One CO2 molecule in Si32P4O74 model of phosphosilicate glass with one phosphorus atom per eight silicon atoms (guest at the saddle point in one glass model's migration bottleneck, inside a ring with 10 Si and 10 O members, centred 2.09 Å from the nearest atom before gas insertion, tightest contact C to O 2.52 Å) was studied in r²SCAN+rVV10 (remark: the glass is a bond-switching model), where its total Bader charge of the molecule equals -0.04 e, its largest bond distance within the molecule equals 1.167 Å, its maximum host-atom displacement equals 0.50 Å and its glass deformation energy E_def equals 0.48 eV.

the aqueous cleavage of the B-O bond of [B(OH)3-OH]⁻ by H2O2 (keeping its O-O bond) (3 further explicit waters, etchant at 1 mol/L, dissociative path) was studied in DLPNO-CCSD(T)/CBS//B3LYP-D4 plus ωB97M-V/SMD solvation (remark: this method missed its lab check), where its activation free energy at 25 °C (largest rise from the reactants or any earlier minimum) equals 55.0 kJ mol⁻¹ and its log₁₀(k_TST/s⁻¹) per bond (25 °C, [etchant] = 1 M) equals 3.2.

the gas-phase ion-pair formation e⁻ + InH2(NEt2) → InH2⁻ + NEt2⁺ (rearranged) + e⁻ was studied in PBE0-D3(BJ)//ωB97X-D3(BJ) (remark: not checked against measurements), where its 0 K thermochemical limit for the reaction equals 6.36 eV.

A Zn atom (neighbours O at 1.95, 1.98, 2.01 and 2.26 Å; nearest metal Zn at 2.83 Å; 2.08 Å from the defect) at an O vacancy (charge +1; the missing O was bonded to 2 In and 2 Zn; nearest metals In at 2.0 Å, Zn at 2.1 Å, In at 2.5 Å, Zn at 2.6 Å and Zn at 3.4 Å) in amorphous In-Zn mixed oxide with a molar In-to-Zn ratio of 1:5 was studied in r²SCAN (remark: a learned potential made the glass; it may ionize in a larger cell; this form is never the stable one in HSE06), where its spin-up minus spin-down s-electron count in the atomic PAW sphere equals 0.003 electrons, its p-orbital spin population in the atom's PAW sphere equals 0.003 electrons and its local d spin magnetization in the PAW sphere equals 0.004 electrons.